DFT-r2SCAN predicts that Pr3Ni13B2 (P6/mmm) has a bulk modulus of 157 GPa.
DFT-PBEsol predicts that TaNb2O6 (P42/mnm) has a bulk modulus of 244 GPa.
r²SCAN+rVV10 predicts that BaICl (P4/nmm) has a bulk modulus of 30 GPa.
DFT-r2SCAN predicts that WCd31Se32 (Pm-3m) has a bulk modulus of 67 GPa.
r²SCAN+rVV10 predicts that Cs2GeI4 (I4/mmm) has a bulk modulus of 16 GPa.
DFT-PBEsol predicts that half-Heusler BiNiGd has a bulk modulus of 88 GPa.
DFT-r2SCAN gives Ru6U2B (Fm-3m) a bulk modulus of 260 GPa.
DFT-PBEsol predicts that Sn2CuCoZr2 (P-4m2) has a bulk modulus of 128 GPa.